Calculated properties

| Formula | Space group | System | Functional | Remark | Result |
|---|---|---|---|---|---|
| reaction Ta(Cp)* → Ta* + (Cp)* on Si-terminated TaSi2(10-12) precovered with 15.7 Si per nm² | - | A = 1.53 nm² | harmonic transition-state theory on optB88-vdW//rev-vdW-DF2 | the same calculation in rev-vdW-DF2 missed its lab check on clean surfaces' barriers; the surface itself rearranges; the layer rearranges into a lower form than its reference; an adsorbed state may be short-lived; the layer has a lower arrangement that the search missed; the layer is metastable; DFT didn't follow the whole path | log10 k$_b$ (s⁻¹ per site, unit coverages) at 300 °C -6.1 |
| adsorbate-free Mo(110) | - | band of the antisymmetric C-H stretch of CH3 bonded to Al and Mo (one mode per cell) at the reacting site after the step AlHMe2 → AlMe2* + H*, simulation cell of 1.1 nm² | r2SCAN+rVV10 | not checked against measurements; the product may have lower forms | IR intensity per cell with the field normal to the surface 0.0 km/mol |
| N-for-O substitution in amorphous Ga-Zn oxide with 1 Ga to every 2 Zn | - | original O-site coordination: 1 Ga + 3 Zn at 1.85, 2.01, 2.01 and 2.10 Å, respectively | HSE06 hybrid DFT | a learned potential made the glass; not checked against measurements, and a related check on crystals missed; a single hole may be bound too weakly; one site in one model; may include the glass's own relaxation | (+1/0) charge transition level below the CBM 1.45 eV; (0/−1) charge transition level below the CBM 1.74 eV; (+1/0) charge transition level above the VBM 1.34 eV; (0/−1) charge transition level above the VBM 1.05 eV |
| hydroxylated monoclinic HfO2(-111), with 2.3 terminal OH and 2.3 bridging OH per nm² | - | loss peak (mostly the O-H stretch of OH bonded to Hf) in the infrared difference spectrum (after less before, reacting groups only, field normal to the surface, 20 cm-1 line width) of the step O-H* + SiH3(NSi2H6) → O-SiH3* + disilazane, 1.3 nm² cell | r2SCAN+rVV10 | such values missed their lab check in r2SCAN+rVV10; the product may have lower forms | ω$_{harm}$ 3809 cm⁻¹ |
| gas-phase dissociative electron capture by GeF(hmds) giving GeF⁻ and a neutral hmds radical | - | hmds: bis(trimethylsilyl)amido | ωB97M-V//ωB97X-D3(BJ) | not checked against measurements | thermochemical threshold E$_{th}$(0 K) 3.13 eV |
| gallium nitride (GaN) | - | As–F defect pair (As$_\text{N}$–F$_\text{N}$), net magnetization 0 μB (q = +2), 1 μB (q = +1), metastable geometry for q = +2 | r2SCAN meta-GGA | one charge is never the lowest (negative U); such energies were too low in their lab check | Franck-Condon photoionization energy for electron release from charge +1 1.88 eV; vertical photoluminescence energy for hole capture at charge +1 0.49 eV |
| monoclinic ZrO$_2$ | P2$_1$/c, no. 14 | Se-on-O substitution (Se$_\text{O}$), 4-fold Zr-coordinated O site, mean distance 2.21 Å, total magnetic moment 1 μB for q = +5 and 0 μB for q = +4 | DD-r2SCAN | it has rearranged away from the named sites; one charge is never the lowest (negative U); an unsure charge correction; such values missed their lab check | emission linewidth at 0 K for electron capture by the +5 charge state 0.52 eV |
| beta-Ga$_2$O$_3$ | C2/m, no. 12 | Ca–vacancy defect pair (Ca$_\text{Ga}$–V$_\text{O}$), charge -1, on the O site with 3 Ga at 1.84 to 1.94 Å and the Ga site with 6 O at 1.94 to 2.07 Å, atom: Ca with 5 O at 2.20 to 2.29 Å, part of the defect | HSE06 ΔSCF on r2SCAN geometries | such values missed their lab check, which had only other elements | Ca 2p core-level binding energy shift relative to substitutional Ca on the Ga site in charge state -1 0.61 eV |
| tetragonal (P42/nmc) HfO2 with Lu on 6.25% of the cation sites and compensating vacancies on 1.56% of the O sites | - | clamped to the polar phase's (001) plane at -2% biaxial strain, in its own lowest orientation, one quasi-random Hf30Lu2O63 cell | DFT-LDA | the same calculation in r2SCAN+rVV10 missed its lab check | relative energy (polar Pca2_1 film = 0) 22.3 meV per formula unit |
| tungsten carbide (W$_2$C) | P-31m, no. 162 | Cd-on-C substitution (Cd$_\text{C}$), energetically preferred site among the inequivalent ones | RPBE on r2SCAN geometries | not checked against measurements | dissolution energy of Cd with bulk Cd and diamond as reference states 7.25 eV |
| the aqueous oxidation of the Si-H bond of Si(OH)3-H by H2O2 with NH3 | - | 3 further explicit waters, etchant at 1 mol/L, its parts already together, multistep oxidation | ωB97M-V/SMD//B3LYP-D4 | this method missed its lab check; probably too high, as this functional overestimates saddles with a long O-O bond | Gibbs energy at 25 °C of the second activated complex (formation of H–O, scission of Si–H and O–O, transfer of hydrogen) taking the separated reactants as zero 85.9 kJ mol⁻¹ |
| Ru | P6$_3$/mmc, no. 194 | random distribution of Ni on the Ru sublattice, c = 12.0/100 per lattice site | r2SCAN on PBEsol geometries | - | DOS at E$_F$ 0.86 states/(eV atom) |
| 3C-SiC | F-43m, no. 216 | C–vacancy defect pair (C$_\text{Si}$–V$_\text{Si}$), 3C polytype, charge -1, spin 3/2, about Cs symmetry, nucleus: C with 4 C at 1.57 to 1.67 Å, part of the defect, 1.57 Å from the atom with the most spin | r2SCAN on HSE06 geometries | - | N↑ − N↓ in the atom's Voronoi cell -0.013 electrons |
| adsorbate-free Si(100) with tilted dimers in a p(2×2) arrangement | - | band of the Si-N stretch of N bonded to two C and Si (mixed with the symmetric N-C stretch of CH3 bonded to N; one mode per cell) at the reacting site after the step HfCp(NMe2)3 → Hf(C5H5)(NMe2)2* + NMe2*, simulation cell of 1.2 nm² | DFT (PBEsol) | not checked against measurements; the product may have lower forms; rough, from few k-points | total in-plane IR intensity per cell (both components added) 13 km/mol |
| reaction ScCl3* + SiH3* → ScCl2* + SiH3Cl* on Sc/Si-terminated ScSi(010) (axes c < a < b) | - | - | r2SCAN+rVV10//rev-vdW-DF2 | the same calculation in rev-vdW-DF2 missed its lab check; no saddle was found on the path | energy barrier of the proposed pathway from the isolated adsorbed reactants 2.45 eV |
| freestanding anatase-phase (I41/amd) TiO$_2$ nanosheet with (101) faces and 6 cation layers | - | dopants in the second cation layer: 2 Dy for Ti and 1 O vacancy in a bare 2×1 cell of 39 Å² | r2SCAN+rVV10 | not checked against measurements; the k-mesh can miss a band edge; 4f levels left out | ionisation potential of the dopant-side surface 7.25 eV; IP (far surface) 7.69 eV; EA (surface nearest the dopants) 4.50 eV; electron affinity E$_{ea}$ of the film face away from the dopants 4.95 eV; calculated bandgap (counting any surface states) 2.8 eV |
| wurtzite-structure AlN containing 8.33 at.% calcium and 8.33 at.% titanium relative to total cations | - | (0001) thin film, +2% epitaxial strain, one Al$_{40}$Ca$_4$Ti$_4$N$_{48}$ SQS supercell, lowest unconstrained path found for ferroelectric switching of 48 f.u. | DFT (PBEsol) | not checked against measurements | polarisation switching barrier 62.4 meV per formula unit |
| m-Hf$_{0.5}$Zr$_{0.5}$O$_2$ (011) slab in vacuum (P21/c, 8 cation layers) | - | Hf and Zr ordered on alternate planes, 1 peroxide-forming O added to each side of the 38 Å² slab cell | r2SCAN+rVV10 | the same calculation in HSE06 missed its lab check; the k-mesh can miss a band edge | bulk-based ionization potential (IP) of the surface with higher E$_{vac}$ 7.62 eV; bulk-referenced ionization potential on the side with the lower vacuum level 7.47 eV |
| diffusion of the pair of substitutional Sb and a vacancy on Si sites along the (211) twin boundary in C11b MoSi2 | - | - | DFT (PBEsol) | not checked against measurements | segregation energy referenced to the identical defect in bulk MoSi$_2$ (negative values favor segregation) -1.61 eV |
| H-terminated Si$_{0.5}$Ge$_{0.5}$(100)-(2×1) (one H per dimer atom) after addition of 4.9 HF per nm² | - | recoil ejection of GeH2SiF3 from the surface, one run with GeH$_2$SiF$_3$ recoiling as a unit at an initial 4.507 eV along the outward normal, bound to the surface by 1 Ge–Si bond, its Ge starting 1.66 Å below the uppermost atom, 1.22 nm² supercell at 0 K | r2SCAN molecular dynamics | may be off, as the trajectory didn't conserve energy well | magnetic moment summed over the atomic spheres of the GeH$_2$SiF$_3$ at 625.3 fs 0.42 Bohr magnetons; magnetic moment summed over the atomic spheres of the GeH$_2$SiF$_3$ at 712.3 fs 0.46 Bohr magnetons; magnetic moment summed over the atomic spheres of the GeH$_2$SiF$_3$ at 790.3 fs 0.43 Bohr magnetons |
| dissociation of acetylacetonate from Pd(NH$_2$)(acac) in the gas phase | - | acac: acetylacetonato | ωB97M-V//ωB97X-D3(BJ) | not checked against measurements | energy required to break the bond at T = 0 K 2.76 eV |
| (10-10) face of α-quartz SiO$_2$ carrying 7.6 vicinal silanol groups per nm² | - | etch step (*O)3Si(OH) + HCl(g) → (*O)2SiCl(OH) + *OH (HCl breaking the Si-O back bond), in-plane cell area of 1.31 nm² | HSE06-D3(BJ)//r2SCAN+rVV10 | r2SCAN+rVV10 missed its lab check on barriers | activation energy from the adsorbed state 2.21 eV; transition state energy E$_{TS}$ referenced to the free reactants 1.79 eV; reverse barrier 0.72 eV |
| bare β-Si3N4(0001) | - | F atom (bonded to Si of the surface; one of 2 alike) of reacted CHF3 (split into CHF (on N) and 2 × F (on Si)), coverage 0.67 per nm² | r2SCAN ΔSCF on r2SCAN+rVV10 geometries | its lab check passed, but had no case like this; the surface is metastable, as it has a lower form; other products may be lower | F 1s binding energy (referenced to the vacuum level of the adsorbate-free surface, calibrated to one measured line) 691.37 eV |
| amorphous 3:1:1 indium-gallium-zinc oxide | - | In atom (bonded to 5 O; 3.74 Å from the defect) at interstitial H (charge +1; as a hydroxyl; nearest metals In at 2.5 Å, Ga at 2.6 Å, Zn at 2.6 Å, In at 2.6 Å and In at 2.7 Å) | HSE06 on r2SCAN geometries | such values missed their lab check, which had only other elements; a learned potential made the glass | quadrupole coupling constant C_Q of ¹¹⁵In 354 MHz |
| tantalum carbide (TaC) | Fm-3m, no. 225 | Ca-on-Ta substitution (Ca$_\text{Ta}$), element-rich limits at μ$_i$ = μ$_i$(pure element) or where a vacancy formation energy reaches zero, other compounds neglected | optB86b-vdW on r2SCAN geometries | not checked against measurements | dissolution energy of Ca from bulk Ca (Ta-rich) 0.78 eV; dissolution energy of Ca from bulk Ca (C-rich) 0.19 eV |
| Co on Mo's site beside an adatom of H in free-standing monolayer 2H-MoS2 | - | - | HSE06 hybrid DFT | such sites, shapes and spins missed their lab check | d$_{min}$(Co–S) in charge state -1 2.17 Å; net atomic charge of Co from Bader analysis, charge state -1 0.60 e; d$_{min}$(H–S) in charge state -1 1.35 Å; z(H) − z(outer atomic plane), charge state q = -1 1.13 Å; net atomic charge of H from Bader analysis, charge state -1 -0.02 e; total spin moment, charge state -2 0.0 Bohr magnetons |
| shorted metal-ferroelectric-metal structure of Pca2_1 Hf$_{0.5}$Zr$_{0.5}$O$_2$(001) with O-terminated RuO$_2$(100) as top and bottom electrodes | - | 8 cation planes thick, ordered alloy, rutile RuO2 strained to fit the film, abrupt single-domain model, polarization counted from cubic fluorite, with 1/2 N added for each outermost cation at its top interface, polarized toward the top interface | PBEsol with a finer k-mesh on r2SCAN+rVV10 geometries | not checked against measurements; an energy is sensitive to spin; the reference film became distorted at an interface; includes any change in the interface's reconstruction | excess-N formation energy E$_f$ relative to the stoichiometric interface (μ$_N$ from N$_2$ at 0 K, uncorrected) 1.24 eV per N added |
| cleavage of AlH(CH$_3$)$_2$* into Al(CH$_3$)$_2$* + H* on a RuAl(100) slab terminated by Al and pre-covered by 11.2 CO per nm² | - | A = 1.07 nm² | rev-vdW-DF2 | the surface itself rearranges; the layer rearranges into a higher form than its reference, and a lower one may exist | TS Al···H distance (bond cleavage) 2.22 Å; imaginary frequency of the transition state (magnitude, rigid slab) 93 cm⁻¹; net adsorbate charge at the transition state from Bader analysis 0.14 e; ΔZPE‡ (forward) 0.03 eV |
| gas-phase oxidative addition Ir(EtCp)(CO) + HCl → IrH(EtCp)Cl(CO) | - | - | ωB97M-V//ωB97X-D3(BJ) | this method missed its lab check on transition metals' reaction enthalpies; strong spin-orbit coupling is left out | molar reaction enthalpy Δ$_r$H at T = 298 K -247.5 kJ mol⁻¹; molar Gibbs energy change on reaction at 100 °C and a pressure of 1 bar -184.1 kJ mol⁻¹; molar Gibbs energy change on reaction at 200 °C and a pressure of 1 bar -167.0 kJ mol⁻¹; molar Gibbs energy change on reaction at 300 °C and a pressure of 1 bar -150.0 kJ mol⁻¹; molar Gibbs energy change on reaction at 400 °C and a pressure of 1 bar -133.0 kJ mol⁻¹ |
| an intermediate of the gas-phase ligand exchange RuF5 + SiH2I2 → RuF4I + SiH2FI | - | quartet, whose only reacting bonds are the old Ru-F and the new Si-F | ωB97X-D3(BJ) | - | d(Ru–F) for the bond broken by the reaction 2.32 Å; Mayer bond order of the Ru–F bond broken in the reaction 0.17; d(Si–I) for the bond broken by the reaction 3.88 Å; Mayer bond order of the Si–I bond broken in the reaction 0.05; Ru-I bond distance (bond that forms during the reaction) 4.27 Å; Mayer bond index of the Ru-I bond that the reaction creates 0.00 |
| amorphous Si2N2O with 1.7 NH2, 3.4 OH and 3.4 NH per nm² | - | etch step (*NH)2(*O)SiF + HF(g) + NH3(g) → (*NH)(*O)SiF2 + *NH2 + NH3(g) (HF breaking the Si-N back bond, with NH3 as the proton's relay), at the Si that starts bonded to F at 1.59, O at 1.64, N at 1.69 and N at 1.71 Å, whose 1.71 Å bond breaks, 1.18 nm² cell | transition-state theory on r2SCAN+rVV10 | this method missed its lab check on barriers; a higher saddle may lie on the way; a proton is already shared or passed in the adsorbed state; its edge-sharing tetrahedra may be unusually reactive; one patch of a glass that a learned potential made; one site of one small amorphous model; the surface is metastable, as it has a lower form | common logarithm of the rate coefficient in s⁻¹ for crossing the barrier from the adsorbed state at 25 °C 0.1; common logarithm of the rate coefficient in s⁻¹ for crossing the barrier from the adsorbed state at 250 °C 5.2; common logarithm of the rate coefficient in s⁻¹ for crossing the barrier from the adsorbed state at 600 °C 7.8 |
| molybdenum carbide (MoC) | P-6m2, no. 187 | interstitial F (F$_\text{i}$), most stable position, F coordination: 3 Mo + 6 C, F precursor: HF, by-product: H$_2$ | r2SCAN meta-GGA | not checked against measurements | E$_{sol}$ (no ZPE) 4.82 eV; ZPE-corrected solution energy 4.82 eV |